Computed values

a free-standing (010) film of 6 cation layers cut from antipolar orthorhombic (Pbca) HfO2, indexed on a 10.0 × 5.2 × 5.0 Å cell, with 2 × (O replaced by 2 F) on each face per 50 Å² cell by LDA on r2SCAN+rVV10 geometries (remark: not checked against measurements; the bare film is only metastable) → energy change from the bare film (per O replaced by 2 F, taking up HF and giving off H2O, negative if favorable) -3.082 eV
vacuum-separated Hf0.5Zr0.5O2 (011) slab containing 12 cation planes and constructed from the non-centrosymmetric orthorhombic structure (space group Pca2_1), P ∥ c, alt. Hf/Zr planes, 1×2 cell, 1 O²⁻ per 75 Å² relocated from (−) face to (+) face by r2SCAN on r2SCAN+rVV10 geometries (remark: not checked against measurements; the bare film is only metastable) → energy change from the bare film (per pair of charges put on the faces, negative if favorable) -3.395 eV
freestanding (010)-oriented nonpolar Pbcn ZrO2 thin film with a thickness of 6 cation layers, hkl in the 5.0 × 5.6 × 5.2 Å cell setting, 2 H2O/26 Å² adsorbed on each face by r2SCAN+rVV10 (remark: this method missed its lab check; the Pbcn crystal isn't quite a minimum; the bare film is only metastable; it may have no barrier to the lower form; only metastable) → energy change from the bare film (per H2O taken up, negative if favorable) -2.329 eV